HSE06 predicts that vanadium replacing germanium in rutile germania (space group P42/mnm) (lowest formation energy configuration for each q) (remark: not checked against measurements) has an algebraically smallest eigenvalue of Pij, the elastic dipole tensor, in the +1 charge state with EF at the valence-band edge (positive if the crystal expands) of -1.6 eV, an elastic dipole tensor, middle principal component, q = +1, EF at VBM, positive if the defect expands the lattice of 0.3 eV and a largest principal elastic dipole component, q = +1, Fermi level referenced to and set at the VBM (positive sign for lattice dilation) of 6.4 eV.